crystal  space group  functional  remark  ΔE_mix vs. Imm2 GaAl2B2N5 and Imm2 GaAl2B2P5 [meV/atom]
Al2GaB2P3N2  Imm2, no. 44  PBEsol  doubtful: the cell and its end members may not have kept one structure  389.1